When a V_N–2H complex near the interface of Si₃N₄ on the polar GaN faces (1.4 Å into amorphous Si₃N₄ from interface 2 (N face, (0001̄), of GaN)) is calculated with r²SCAN (remark: one site in one model; not checked against measurements), the binding energy of 2 H relative to free atoms (positive = bound), in charge state +1 before and after is 6.18 eV, the binding energy w.r.t. 2 gas-phase H atoms (positive when bound), mid-gap Fermi level of GaN is 6.18 eV and the binding energy of 2 H atoms with respect to free atoms, positive for bound, Fermi level at the GaN conduction-band edge is 5.71 eV. We ran r²SCAN on a Si vacancy with 2 added H atoms near the Si₄O₅N₂/Si(001) interface (1.0 Å deep in Si, measured from interface 1) (remark: one site in one model; not checked against measurements) and found that its binding energy of 2 H relative to free atoms (positive = bound), in charge state +1 before and after is 5.61 eV. We ran HISS on an O vacancy with added 2 H near the interface of amorphous Al2O3 on ZnO(11-20) (0.5 Å into the a-Al₂O₃ from interface 1) (remark: one site in one model; a lower structure may be missing; the passivant doesn't stay bonded at the defect; not checked against measurements) and found that its E_bind (positive = bound) referenced to 2 H atoms in vacuum, EF = EV of ZnO is 8.44 eV. When an O vacancy with 2 H atoms added near the interface between Al₂O₃ and GaN(0001) (1.1 Å into amorphous Al₂O₃ from interface 1 (Ga face, (0001), of GaN)) is calculated with HSE (remark: one site in one model; includes a wider rearrangement of the stack; a lower structure may be missing; the passivant doesn't stay bonded at the defect; not checked against measurements), the E_bind (positive = bound) referenced to 2 H atoms in vacuum, EF = EV of GaN is 6.68 eV. We ran HISS on an O vacancy decorated with 2 H atoms in the interfacial region of orthorhombic Hf₀.₅Zr₀.₅O₂(100) on amorphous Al₂O₃ (0.0 Å into the a-Al₂O₃ from interface 1) (remark: one site in one model; a lower structure may be missing; not checked against measurements) and found that its binding energy of 2 H relative to free atoms (positive = bound), in charge state +2 before and after is 5.01 eV. When an O vacancy with 2 H atoms added near the interface between Al₂SiO₅ and GaN(0001) (0.8 Å into amorphous Al₂SiO₅ from interface 1 (Ga face, (0001), of GaN)) is calculated with r²SCAN (remark: one site in one model; a lower structure may be missing; the passivant doesn't stay bonded at the defect; its depth differs with its charge; not checked against measurements), the E_bind (positive = bound) referenced to 2 H atoms in vacuum, EF = EV of GaN is 7.39 eV. We ran HISS on an O vacancy decorated with 2 H atoms in the interfacial region of orthorhombic Hf₀.₅Zr₀.₅O₂(100) on amorphous SiO₂ (in orthorhombic Hf₀.₅Zr₀.₅O₂, 1.8 Å from interface 1) (remark: one site in one model; the defect moves or rebonds away from this site; a nearby site is lower; a lower state of another sort isn't counted; not checked against measurements) and found that its binding energy of 2 H relative to free atoms (positive = bound), in charge state +2 before and after is 2.31 eV.